Calculations on HgSe in P3221 (-2.25% uniaxial strain along [1-100]) with DFT-HSE06 yield a calculated smallest valence-to-conduction band gap at the same k-point of 2.055 eV. Measurements on unstrained HgSe (F-43m) find a band gap of 0.0 eV (zero-gap material).